Computed values

Q: What does hybrid DFT (HSE06) give for KRa2Nb3O10 (Cmcm)?
A: The calculated bandgap energy is 2.9 eV.

Task: estimate the hybrid DFT (HSE06) result for BaAgO2(NO3) (C2221).
Answer: calculated bandgap energy 2.9 eV

Q: What does hybrid DFT (HSE06) give for Ba3 O9 Tm4 (R3, No. 146) (remark: 4f levels left out)?
A: The calculated bandgap energy is 5.2 eV.

When Cl2 Pb1 (orthorhombic, Pnma) is measured, the band gap is 4.86 eV (5 K, from n=1 and n=2 excitons, assumed hydrogenic, exciton series).
Q: What does DD-RSH-CAM with spin-orbit coupling give for Cl2 Pb1 (Fm-3m, No. 225)?
A: The calculated bandgap energy is 4.5 eV.

Q: What does hybrid DFT (HSE06) give for Mg1 Si1 Sr1 (Pnma, No. 62)?
A: The calculated bandgap energy is 0.3 eV.

Q: What does DFT (PBE) give for Cu1 Mn2 Na3 S4 (I-42m, No. 121)?
A: The calculated bandgap energy is 1.6 eV.

Measurements on Cu2 Mg1 S4 Sn1 (I-42m) find a band gap of 1.6 eV.
Task: estimate the hybrid DFT (HSE06) result for Cu2 Mg1 S4 Sn1 (P-42m, No. 111).
Answer: calculated bandgap energy 1.4 eV

Task: estimate the DFT (PBE) result for Bi1 Sb1 Ti6 (Pmna, No. 53).
Answer: calculated bandgap energy 0.0 eV